orthorhombic PtNi2 (001) surface (Immm, orthorhombic), 3.9 Å thick film; DFT (PBE); calculated band gap: 0.00 eV
SnGeS4, neutral vacancy on the tin sublattice (V(Sn)) in a sheet, periodic cell with 24 atoms; LAK; ionization potential: 6.20 eV